Computed values

## pristine p(2×2)-reconstructed Si(100) with buckled dimers, intact adsorbed AsH3, surface coverage 0.85 nm⁻²
r2SCAN on r2SCAN+rVV10 geometries results
remark: at best metastable, as a reacted form is lower
ΔE$_{vac}$ (adsorbate-covered minus adsorbate-free surface): -0.76 eV

## bare amorphous InGaZnO$_4$ substrate, intact adsorbed PH3, surface coverage 0.86 nm⁻²
r2SCAN on r2SCAN+rVV10 geometries results
remark: one small patch, and a learned potential made the glass
ΔE$_{vac}$ (adsorbate-covered minus adsorbate-free surface): -0.93 eV

## amorphous SiO$_2$ after drying, with 1.4 free OH/nm² and exposed, strained Si centers, intact adsorbed Hf(NEtMe)4, surface coverage 0.69 nm⁻²
r2SCAN on r2SCAN+rVV10 geometries results
remark: one small patch, and a learned potential made the glass; the surface is metastable, as it has a lower form; at best metastable, as a reacted form is lower
ΔE$_{vac}$ (adsorbate-covered minus adsorbate-free surface): -0.84 eV

## hydroxylated m-HfO$_2$(-111) slab with 2.3 singly coordinated and 2.3 bridge-bonded OH groups per nm² of surface, intact adsorbed AlMe2(OiPr), surface coverage 0.76 nm⁻²
r2SCAN on r2SCAN+rVV10 geometries results
ΔE$_{vac}$ (adsorbate-covered minus adsorbate-free surface): -0.03 eV